| Compound | Space group | System | Method | Remark | Result |
|---|---|---|---|---|---|
| gas-phase dissociative electron attachment e⁻ + ZnHEt → ZnEt⁻ + H | - | - | r2SCAN-D4//ωB97X-D3(BJ) | not checked against measurements | thermodynamic energy threshold E_thr at 0 K 2.54 eV |
| polar orthorhombic (Pca21) ZrO2 with Y on 18.8% of the cation sites and compensating vacancies on 4.69% of the O sites | - | stress-free, one quasi-random Zr26Y6O61 cell, single domain, axis 1 the long one and 3 along the polarization as counted from fluorite | r2SCAN+rVV10 | not checked against measurements; the polar phase is strongly distorted; a more distorted form of the stress-free polar phase is lower | elastic tensor component C44 64 GPa; elastic tensor component C55 56 GPa; elastic tensor component C66 74 GPa |
| a single Cl adatom on bare cubic TaN(100), distorted | - | - | r2SCAN+rVV10 | not checked against measurements; the program warned about an electronic state; the slab's magnetism may be an artefact; a soft, vacancy-free slab, unlike the real crystal | adatom adsorption energy, E_ads = E(slab+atom) − E(slab) − E(atom) -4.562 eV |
| amorphous porous organosilicate (SiCOH) with a 2:3 molar ratio of methyl groups to silicon (Si₂₇C₁₈O₄₅H₅₄ structural model) | - | reaction Si-O + HBr → Si-Br + H-O of one molecule with one Si-O bond, for a single site chosen for its low-energy product, bond length 1.63 Å, the Si under attack bound to 3 O and 1 C and the departing O to 2 Si at 151° to that bond | r2SCAN+rVV10 | this method missed its lab check on reaction energies; the glass is a bond-switching model | overall reaction energy from the free gas molecule and guest-free glass to the product (negative if downhill) -0.18 eV |
| ethylenediamine-assisted hydrolysis of the Si–N bond in the silicon nitride cluster model SiF₃-NHSiH₃ in aqueous solution | - | 3 added explicit waters, c(etchant) = 1 mol/L, along the associative path | ωB97M-V/SMD//B3LYP-D4 | this method missed its lab check; another path, with a much lower barrier, may be taken instead; ωB97M-V's Si-N barriers are far below those from measured etch rates | gas-phase electronic term ΔE‡_gas of the Gibbs energy of activation at 25 °C 8.1 kJ/mol; implicit solvation contribution to the free energy barrier at 25 °C 50.3 kJ/mol; ΔZPVE term in ΔG‡ (25 °C) -11.0 kJ/mol; thermal enthalpy part of the Gibbs energy barrier at 25 °C -3.0 kJ/mol; -TΔS term in the Gibbs free energy barrier at 25 °C 4.7 kJ/mol |
| amorphous HfO2 with 6.7 OH per nm² | - | MoO2Cl2 adsorbed on a full inhibitor layer of butanethiol (bound by BuSH + OH* → C4H9S* + H2O; 3.3 per nm²), 1.19 nm² cell, gas at 10 Pa | transition-state theory on rev-vdW-DF2//r2SCAN+rVV10 | not checked against measurements; one patch of a glass that a learned potential made; with estimated vibrations | log10 of the equilibrium fractional coverage of the molecular (non-dissociated) precursor state at 400 °C, ignoring its reactions -6.4 |
| otherwise clean Si(111)-2×2 with adatoms | - | reaction H* + H* → H2(g) (recombinative desorption) at an adatom and the nearest rest atom (Ge-H and Ge-H), 1.54 nm² cell | transition-state theory on r2SCAN+rVV10 | this method missed its lab check on barriers; its electronic state is in doubt | log10[k(400 °C)/s⁻¹] 0.6; log10[k(600 °C)/s⁻¹] 3.6; log10[k(800 °C)/s⁻¹] 5.5; log10[k(1000 °C)/s⁻¹] 6.8 |
| CH₃CH₂CH* → CH₃CH₂C* + H* on Ru(0001) | - | - | harmonic transition-state theory on RPBE//rev-vdW-DF2 | - | lg(k_fwd/s⁻¹) at 200 °C 13.0; lg(k_fwd/s⁻¹) at 300 °C 13.1; lg(k_fwd/s⁻¹) at 400 °C 13.1; log10(k_rev/s⁻¹) at 300 °C, per site at unit coverages 6.9 |
| tetraboron carbide | Cm | O interstitial (Oᵢ) | HSE06 hybrid DFT | a lower state may be missing; a further charge may be stable; this method missed its lab check | sole stable charge state 0.00 e |
| Rh(cyclo[CCHCHCHCH])(CO)2 adsorbed on Rh(111) | - | - | RPBE//rev-vdW-DF2 | the same calculation in rev-vdW-DF2 missed its lab check; a ligand is bound by another atom than usual | ΔE_form (ref. Rh(s), CH₄(g), H₂O(g), H₂(g)) 9.43 eV |
| melt-quenched amorphous InGaZnO₄ (quench rate 270 K/ps) | - | In atom (neighbours O at 2.04, 2.08, 2.09, 2.12 and 2.21 Å; nearest metal Zn at 2.92 Å; 3.35 Å from the defect) at interstitial H (charge 0; as H on metal; nearest metals Zn at 1.7 Å, Ga at 2.4 Å, Zn at 2.5 Å, Ga at 2.8 Å and In at 3.0 Å) | HSE06 on r2SCAN geometries | a learned potential made the glass; the structure isn't a minimum in HSE06; this form is never the stable one in HSE06 | s contribution to the local spin moment in the PAW sphere -0.002 electrons; p-projected spin density integrated over the atomic PAW sphere -0.001 electrons; nd↑ − nd↓ in the atom's PAW sphere 0.001 electrons |
| a free-standing (101) film of 3 cation layers cut from monoclinic (P21/c) ZrO2 | - | bare | HSE06 on r2SCAN+rVV10 geometries | not checked against measurements; it may have no barrier to the lower form; only metastable; the k-mesh can miss a band edge | two-surface average ionization energy (IE) 7.63 eV; EA (average of both surfaces) 2.67 eV; calculated E_gap (counting any surface states) 5.0 eV |
| ZrCl₄ on hydroxylated wz-ZnO(101̄0) (3.0 terminal OH, 3.0 bridging OH, 3.0 H₂O per nm²) | - | coverage 0.75 × 10¹⁴ cm⁻², molecular state | r2SCAN+rVV10 | not checked against measurements; a bond of the surface opens | adsorption energy, defined as E(adsorbate/surface) − E(surface) − E(free adsorbate) -2.32 eV |
| a-W₅₀Si₂₀N₃₀ | - | spin-restricted | r2SCAN meta-GGA | not checked against measurements; a learned potential made the glass; rough, from one cell | bulk modulus 250 GPa |
| interstitial H near the interface of nitrided SiO2 on the polar faces of 4H-SiC | - | 2.1 Å into the 4H-SiC from interface 2, the C face, (000-1), of 4H-SiC against nitrided SiO2, bonded to 1 C at charge +1, bonded to 1 C at charge -1 | TASK | one site in one model; shallow levels aren't counted | equilibrium charge state for EF = E_VBM of 4H-SiC 1 e; stable charge state at the CBM of 4H-SiC -1 e |
| tetragonal (P42/nmc) phase of Hf₀.₅Zr₀.₅O₂ doped with Ni on 6.25% of cation sites, with 3.12% of the O sites vacant for charge compensation | - | cell and ions relaxed to zero stress, single Hf₁₅Zr₁₅Ni₂O₆₂ SQS cell | HSE06 hybrid DFT | not checked against measurements; the tetragonal cell is distorted, and is tetragonal only on average | smallest of the three pseudocubic lattice parameters 5.077 Å; intermediate pseudocubic lattice parameter 5.080 Å; largest of the three pseudocubic cell lengths 5.160 Å |
| B/P co-doped amorphous silica (3 B and 2 P per 14 Si, Si₂₈B₆P₄O₇₅ supercell) | - | reaction Si-O + NH3 → Si-NH2 + H-O of one molecule with one Si-O bond, single typical site: bond length 1.61 Å, Si under attack with 4 O neighbors, departing O with 2 Si neighbors and a bond angle of 150° | PBE0-D3(BJ) on r2SCAN+rVV10 geometries | barely checked against measurements; the glass is a bond-switching model; other bonds change too; probably about 0.2 eV too low, to judge by coupled cluster on molecules; includes the molecule's move from another atom, where it may react more easily | barrier height from the molecule's lowest-energy configuration adjacent to the bond 2.21 eV |
| MoTaN | P4/nmm | r²SCAN geometry | HSE06 + Boltzmann transport with a constant mean free path | the same calculation in r2SCAN missed its lab check; the lattice has imaginary phonons at 295 K in one or more functionals; so anisotropic that a polycrystal's value can lie far from the mean | apparent carrier concentration from the magnitude of the mean Hall coefficient at 295 K 2.28 ×10²² cm⁻³; 295 K Hall mobility per nm of MFP 2.01 cm²/Vs |
| diamond cubic elemental silicon | Fd3̄m | Cu at a substitutional site (CuSi), defect charge of -1 | r2SCAN meta-GGA | rough, as its electronic state depends on the k-points | distance of the copper atom from its nominal lattice position 0.04 Å |
| 4-layer stack of BN in Ab Bc Ab Bc stacking | - | anions in capital letters, lowest plane first, gate-doped equally from both sides, carrier distribution at 300 K, atoms not allowed to move | DFT-LDA | not checked against measurements; rough if the carriers fill a light pocket | Fermi level relative to the valence band maximum at a hole density of 3×10¹³ cm⁻² -1 meV; Fermi level relative to the valence band maximum at a hole density of 1×10¹³ cm⁻² 33 meV; Fermi level relative to the valence band maximum at a hole density of 0.3×10¹³ cm⁻² 63 meV |
| 5-layer stack of WS2 in AbA CaC AcA CaC AcA stacking | - | bottom-up stacking notation, uppercase anions | rev-vdW-DF2 with spin-orbit coupling | not checked against measurements | Γ-point valence band edge referenced to the upper vacuum level -5.361 eV; share of the VBM partial charge density in layer 1 from the bottom 9 %; share of the VBM partial charge density in layer 2 from the bottom 30 %; share of the VBM partial charge density in layer 3 from the bottom 35 %; share of the VBM partial charge density in layer 4 from the bottom 22 %; share of the VBM partial charge density in layer 5 from the bottom 4 % |
| Sn(NMe2)4 adsorbed on a free monolayer of MoS2, with one top S in 16 missing | - | coverage 0.72 × 10¹⁴ cm⁻², molecular state | HSE06-D3//r2SCAN+rVV10 | not checked against measurements | adsorption energy, defined as E(adsorbate/surface) − E(surface) − E(free adsorbate) -1.12 eV |
| HF-induced Ti–N bond rupture in the oxidized titanium nitride surface model Ti(OH)₃-NHTi(OH)₃ under aqueous conditions | - | explicit solvation by 3 further H2O, 1 mol dm⁻³ etchant, mechanism in which the metal first coordinates the new ligand | PBE0-D3(BJ)/SMD//B3LYP-D4 | this method missed its lab check; the metal has fewer neighbors than in many solids, so may react far more easily than its film; the metal may hold too few waters; ωB97M-V's barriers on metals are below measured ones; forms with a further bridge, which can be much lower, were left out | Gibbs free energy of activation ΔG‡ at 25 °C for the greatest climb from the reactants or any previously reached minimum 16.1 kJ/mol; log10 of the Eyring rate constant per bond (s⁻¹) at 25 °C and 1 M etchant 10.0 |
| CF2 adsorbed on GaN(0001), with NH2 on three in four of the top Ga atoms and NH3 on the rest | - | coverage 0.95 per nm², intact | RPBE-D3//r2SCAN+rVV10 | not checked against measurements; the slab has an unscreened polarization field; at best metastable, as a reacted form is lower in r2SCAN+rVV10 | adsorption energy, defined as E(adsorbate/surface) − E(surface) − E(free adsorbate) -0.46 eV |